DFT results

Q: What does r2SCAN give for an O atom (bonded to 2 In and 1 Ga; 2.92 Å from the defect) at an O vacancy holding one H (charge +1; as H on metal; the missing O was bonded to 2 In and 2 Ga; nearest metals Ga at 2.0 Å, In at 2.1 Å, Ga at 2.3 Å, In at 2.7 Å and Ga at 3.3 Å) in amorphous In-Ga oxide (In:Ga = 3:1) (remark: not checked against measurements; a learned potential made the glass; without the cell's charged background, about 0.2 eV higher per unit of positive charge; with the core hole its sign may differ)?
A: The ΔE$_B$(O 1s, initial state) with respect to the pristine-film O average is -0.09 eV and the O 1s BE shift (initial state only, same atom, defective minus pristine) is 0.08 eV.

Q: What does rev-vdW-DF2 give for the reaction RuO(tmm)* → Ru(tmm)* + O* on Ru(0001) (tmm: trimethylenemethane) (remark: this method puts whole depositions too far uphill)?
A: The reaction energy for separately adsorbed reactants and products is -0.17 eV.

Task: estimate the optB88-vdW//rev-vdW-DF2 result for Si$_2$Cl$_6$* on Si-terminated NiSi$_2$(111) (remark: the same calculation in rev-vdW-DF2 missed its lab check on binding energies).
Answer: Gibbs free energy change on adsorption (harmonic) at 200 °C and 10 Pa 0.66 eV, Gibbs free energy change on adsorption (harmonic) at 300 °C and 10 Pa 0.92 eV and Gibbs free energy change on adsorption (harmonic) at 400 °C and 10 Pa 1.17 eV

Q: What does binary-encounter-Bethe (BEB) theory on Hartree-Fock orbitals with an ωB97M-V threshold give for gaseous FeBr2(CO)2 (name: dibromodicarbonyliron) (remark: not checked against measurements; Hartree-Fock's electronic state may differ from DFT's)?
A: The Maxwellian electron-impact ionization rate coefficient at T$_e$ = 2 eV is 4.8e-16 m³/s, the Maxwellian electron-impact ionization rate coefficient at T$_e$ = 3 eV is 3.8e-15 m³/s, the Maxwellian electron-impact ionization rate coefficient at T$_e$ = 5 eV is 2.3e-14 m³/s and the Maxwellian electron-impact ionization rate coefficient at T$_e$ = 10 eV is 1.1e-13 m³/s.

Q: What does RPBE//r2SCAN+rVV10 give for the etch step (*O)2SiF2 + F(g) → (*O)SiF3 + *O• (F• breaking the Si-O back bond, from the Si side) on amorphous SiO$_2$ film surface carrying 4.1 fluorine atoms per nm² (reactant-state bonds at one Si centre: r(Si–F) = 1.56/1.58 Å, r(Si–O) = 1.60/1.61 Å, cell area = 1.45 nm²) (remark: not checked against measurements; one patch of a glass that a learned potential made; one site of one small amorphous model; the surface is metastable, as it has a lower form)?
A: The adsorption energy E$_{ads}$ prior to reaction, with negative values for exothermic adsorption is -0.03 eV and the reaction energy with the separated reactants as the zero of energy is -0.81 eV.

Q: What does RPBE//rev-vdW-DF2 give for RhO(CH2CHCHCH2) adsorbed on Rh(111) (remark: the same calculation in rev-vdW-DF2 missed its lab check)?
A: The ΔE$_f$ [Rh(s), CH$_4$(g), H$_2$O(g), H$_2$(g) reference] is 6.02 eV.

Q: What does binary-encounter-Bethe (BEB) theory on Hartree-Fock orbitals with an ωB97M-V threshold give for gaseous Mn2(CO)10 (name: dimanganese decacarbonyl) (remark: not checked against measurements; its ionization threshold is unsure; Hartree-Fock's electronic state may differ from DFT's)?
A: The total electron impact ionisation cross-section at 50 eV is 24.3 Å², the total electron impact ionisation cross-section at 70 eV is 28.2 Å², the total electron impact ionisation cross-section at 100 eV is 29.8 Å², the total electron impact ionisation cross-section at 200 eV is 26.6 Å², the total electron impact ionisation cross-section at 500 eV is 17.2 Å² and the total electron impact ionisation cross-section at 1000 eV is 10.9 Å².

Q: What does DD-r2SCAN give for the H-N pair ($\mathrm{H_{i}}$–$\mathrm{N_{i}}$) in baddeleyite-type HfO$_2$ (net spin moment: 1 μB for charge +1, 0 μB for charge 0, metastable defect configuration for charge +1) (remark: one charge is never the lowest (negative U); such values missed their lab check)?
A: The emission linewidth at 0 K for electron capture by the +1 charge state is 0.53 eV.

Q: What does r2SCAN+rVV10//rev-vdW-DF2 give for CH$_3$C(O)CHCCH$_2$/Mo(321) (remark: the same calculation in rev-vdW-DF2 missed its lab check)?
A: The adsorption energy, with more negative values meaning stronger binding is -5.11 eV and the formation energy referenced to gas-phase CH$_4$, H$_2$O and H$_2$ is 3.00 eV.

Task: estimate the HSE06 on r2SCAN+rVV10 geometries result for Pca2₁ ZrO$_2$ with Lu on 3.12% and Nb on 3.12% of the cation sites (unstressed, one Zr$_{30}$LuNbO$_{64}$ SQS, uniform polarization inversion, SA-type oxygen displacement across the cation planes, Pbcm structure on the path) (remark: not checked against measurements).
Answer: polarization reversal barrier 162.8 meV per formula unit

Task: estimate the BEEF-vdW on rev-vdW-DF2 geometries result for an ordered monolayer of the phosphonic acid C4H11O3P (R-PO(OH)2 → RPO3* + H2, R = butyl) on bare Co(0001) (3.81 molecules per nm², 1 per cell) (remark: not checked against measurements; uncertain by about 0.2 μB).
Answer: Δμ$_{spin}$ of the ferromagnetic slab (coated − uncoated) 0.3 μB per molecule

Q: What does r2SCAN on HSE06 geometries give for a Se-vacancy complex ($\mathrm{Se_{Si}}$–$\mathrm{V_{Si}}$) in c-Si (charge +1, spin 1/2, about Cs symmetry, nucleus: Si with 4 Si at 2.35 to 2.36 Å, 5.92 Å from the atom with the most spin, mean of 2 alike) (remark: the isotropic part lacks core polarization)?
A: The isotropic hyperfine interaction with the ²⁹Si nucleus is -12.5 MHz and the axial component b of the ²⁹Si hyperfine tensor (A∥ = a + 2b) is -2.04 MHz.

Task: estimate the LDA on r2SCAN geometries result for slip by [100] on (001) in TiSi$_2$ [Cmcm, no. 63] (interlayer distance across the slip plane: 1.78 Å, short axis a, intermediate axis c, long axis b) (remark: not checked against measurements).
Answer: unstable stacking energy, atoms relaxed only perpendicular to the fault plane 2052 mJ/m²

Task: estimate the B3LYP-D4/C-PCM with no outer waters result for aqueous [Fe(HP2O7)(OH)(H2O)3]⁻ (octahedral, sextet, ligand bound by 2 phosphoryl O, protonated at phosphoryl O; ligand, in any protonation state: pyrophosphate).
Answer: highest harmonic vibrational frequency 3824 cm-1

Task: estimate the LDA result for zinc-blende-type AlN alloyed with Nd at a cation fraction of 8.33% (unstressed, disorder represented by a single Al$_{44}$Nd$_4$N$_{48}$ quasirandom cell) (remark: not checked against measurements).
Answer: unit-cell parameter a 4.426 angstrom

Task: estimate the transition-state theory on rev-vdW-DF2//r2SCAN+rVV10 result for the reaction O-H* + MoCl5 → O-MoCl4* + HCl at a full inhibitor layer of acetylacetone (enol) (bound by Hacac + OH* → C5H7O2* + H2O; 2.0 per nm²) on amorphous TiO$_2$ surface with an OH density of 4.1 nm⁻² (in-plane cell area 1.46 nm², pressure of the gas 10 Pa) (remark: not checked against measurements; one patch of a glass that a learned potential made; with estimated vibrations).
Answer: log10 of the net rate per site in s⁻¹ at 250 °C, ignoring competing reactions 2.6, log10 of the net rate per site in s⁻¹ at 400 °C, ignoring competing reactions 1.8 and log10 of the net rate per site in s⁻¹ at 550 °C, ignoring competing reactions 1.4

Q: What does ωB97M-V//ωB97X-D3(BJ) give for the gas-phase dissociative ionization e⁻ + MoCl2(NH2) → MoCl2⁺ + NH2 + 2 e⁻ (remark: not checked against measurements)?
A: The thermochemical threshold at 0 K is 12.32 eV.

Q: What does HSE06 give for N on O's site in amorphous In-Ga-Zn oxide (In:Ga:Zn = 4:2:3) (at an O site originally bonded to Ga at 1.83 Å, Zn at 2.03 Å, In at 2.18 Å) (remark: a learned potential made the glass; not checked against measurements, and a related check on crystals missed; a single hole may be bound too weakly; one site in one model)?
A: The transition level ε(+/0) measured down from the CBM is 0.66 eV, the transition level ε(0/-) measured down from the CBM is 0.36 eV, the transition level ε(+/0) measured from the VBM is 1.48 eV and the transition level ε(0/-) measured from the VBM is 1.78 eV.

Task: estimate the harmonic transition-state theory on RPBE//rev-vdW-DF2 result for dissociation of adsorbed Al(Me-amd)Cl2 into adsorbed AlCl2 and adsorbed Me-amd on the Al/Ir-terminated (110) surface of IrAl (Me-amd: N,N'-dimethylacetamidinate).
Answer: log10 of the rate constant of the forward reaction in s⁻¹ at 200 °C 13.0, log10 of the rate constant of the forward reaction in s⁻¹ at 300 °C 13.0, log10 of the rate constant of the forward reaction in s⁻¹ at 400 °C 13.1 and common logarithm of the reaction probability per molecule striking the surface from the gas at 300 °C -6.8

Q: What does one-shot HSE06 on r2SCAN+rVV10 orbitals and geometries give for an isolated slab with 8 metal-atom layers built from bulk P42/nmc ZrO$_2$ in the (112) orientation (indexed with a = 3.6 Å, b = 3.6 Å, c = 5.2 Å, 1 × (O → NH) per 37 Å² on each surface) (remark: not checked against measurements; it may have no barrier to the lower form; sensitive to the arrangement of H; only metastable; the k-mesh can miss a band edge)?
A: The E$_{vac}$ − E$_{CBM}$(bulk) averaged over both faces is 2.06 eV.

Q: What does HSE06 on r2SCAN geometries give for an In atom (bonded to 6 O; to 5 O without the defect; 2.33 Å from the defect) at an O vacancy (charge +2; the missing O was bonded to 2 In, 1 Ga and 1 Zn; nearest metals In at 2.2 Å, Ga at 2.3 Å, In at 2.3 Å, Zn at 2.9 Å and Zn at 3.4 Å) in amorphous oxide with a metal composition of In:Ga:Zn = 2:1:3 (remark: such values missed their lab check, which had only other elements; a learned potential made the glass; includes a lasting rearrangement of the glass)?
A: The C_Q (e²qQ/h) of ¹¹⁵In is 204 MHz.

Task: estimate the r2SCAN-D4//ωB97X-D3(BJ) result for the gas-phase dissociation SnCl4(thf) → SnCl4 + THF (thf: tetrahydrofuran) (remark: not checked against measurements).
Answer: bond strength (BDE, 0 K) 0.56 eV

Q: What does r2SCAN+rVV10 with HSE06 band edges give for a Ni interstitial in ordered In$_{0.75}$Al$_{0.25}$As [P$\bar{4}$3m, no. 215] (alloy with ordered site occupancies, growth conditions best suited to forming the defect, μ_Ni − μ_Ni(elemental) = -0.38 eV) (remark: a lower state may be missing; not checked against measurements)?
A: The formation energy E$_f$ of the defect with charge +2 for a Fermi level at the top of the valence band is 1.29 eV, the formation energy E$_f$ of the defect with charge +1 for a Fermi level at the top of the valence band is 1.26 eV, the formation energy E$_f$ of the defect with charge 0 for a Fermi level at the top of the valence band is 1.80 eV and the formation energy (E$_F$ = E$_g$/2) is 1.78 eV.

Q: What does r2SCAN ΔSCF on HSE06 geometries give for an O atom (bonded to 1 Si at 1.61 Å, 1 Zr at 2.07 Å and 1 Hf at 2.46 Å; 0.5 Å from the defect's centre; 0.1 Å into the orthorhombic Hf0.5Zr0.5O2 from the interface) at an O vacancy (charge +2; 0.3 Å into the orthorhombic Hf0.5Zr0.5O2 from the interface) in a stack of amorphous SiO$_2$ with an orthorhombic Hf$_{0.5}$Zr$_{0.5}$O$_2$(100) overlayer (remark: atoms' shifts narrowly missed their lab check; one small model of the interface; the alloy is an ordered stand-in; includes a wider rearrangement of the stack; atoms move off their sites; the defect has rebonded away from its first site; not converged with the cell's size)?
A: The XPS binding-energy shift of O 1s from the same atom's defect-free value is 0.89 eV.

Task: estimate the HSE06+rVV10 on r2SCAN+rVV10 geometries result for one Bi atom on free-standing monolayer 1H-MoSe2 with one Se vacancy in the upper face (remark: not checked against measurements; the saddle is unconfirmed).
Answer: through-layer migration barrier for an atom landing on the upper face, relative to its landing site 6.77 eV and E$_a$ for penetration of the sheet from below, from the landing site 3.45 eV

Task: estimate the LAK on r2SCAN geometries result for an In atom (bonded to 6 O at 2.15 to 2.25 Å) in amorphous In-Zn mixed oxide with a molar In-to-Zn ratio of 5:1 (defect-free quenched configuration #1) (remark: such values missed their lab check, which had only other elements; a learned potential made the glass; the sign means little, as η is near 1).
Answer: C_Q (e²qQ/h) of ¹¹⁵In 87 MHz

Task: estimate the transition-state theory on r2SCAN+rVV10 result for a single Ag adatom on clean AlN(10$\bar{1}$0) (remark: this method missed its lab check on barriers; a lower route may have been missed).
Answer: hopping rate per path in the second easiest direction at 25 °C 56 s⁻¹, hopping rate per path in the second easiest direction at 100 °C 8400 s⁻¹, hopping rate per path in the second easiest direction at 250 °C 2.5e+06 s⁻¹ and hopping rate per path in the second easiest direction at 400 °C 5.9e+07 s⁻¹

Q: What does r2SCAN give for an O atom (bonded to 1 Ga and 3 Zn; 3.19 Å from the defect) at an O vacancy (charge 0; the missing O was bonded to 1 Ga and 2 Zn; nearest metals Zn at 1.5 Å, Ga at 1.6 Å, Zn at 1.8 Å, Zn at 3.4 Å and In at 3.6 Å) in amorphous oxide with a metal composition of In:Ga:Zn = 1:1:4 (remark: such values missed their lab check; a learned potential made the glass)?
A: The ¹⁷O quadrupolar coupling constant C_Q is 2.34 MHz and the electric-field-gradient (EFG) asymmetry η is 0.31.

Q: What does r2SCAN give for the As-H pair ($\mathrm{As_{Te}}$–$\mathrm{H_{i}}$) in zinc-blende CdTe [F$\bar{4}$3m, no. 216] (charge 0, C3v symmetry, local vibrational mode: the highest of 3, mainly a stretch of As-H)?
A: The deuterium isotopic shift Δν in the harmonic approximation (D substituted for the defect H) is -596.1 cm-1 and the H/D wavenumber ratio in the harmonic approximation on deuteration of the defect is 1.405.

Task: estimate the ωB97X-D3(BJ) result for the gas-phase abstraction Ir(acac)(cod) + OH → Ir(CH3C(O)CHC(CH2)O)(cod) + H2O (acac: acetylacetonate, cod: 1,5-cyclooctadiene).
Answer: ΔS of reaction at 1 bar and 298 K 7.3 J/(mol K) and zero-point energy correction to the reaction enthalpy -1.4 kJ mol⁻¹

Q: What does r2SCAN + transition-state theory give for hydrogen interstitial (H_i) in a-In-Ga-Zn-O with In:Ga:Zn = 1:1:2 (162-atom model no. 1) (remark: a learned potential made the glass; the activation energy is too high, to judge by measurements)?
A: The activation energy for defect diffusion (charge +1, 100–400 °C) is 1.14 eV and the base-10 logarithm of the diffusivity prefactor D$_0$ in cm²/s in the +1 charge state, 100–400 °C is -2.0.

Q: What does LDA give for gadolinium-doped Hf$_{0.5}$Zr$_{0.5}$O$_2$, antipolar orthorhombic phase (Pbca), 6.25% of cation sites doped, 1.56% of oxygen sites vacant as compensation (-3% biaxial strain relative to the polar phase's (111) plane, lowest-energy orientation for this phase, one Hf$_{15}$Zr$_{15}$Gd$_2$O$_{63}$ SQS cell) (remark: not checked against measurements)?
A: The energy relative to the polar o-phase (Pca2_1) film is -9.5 meV per formula unit.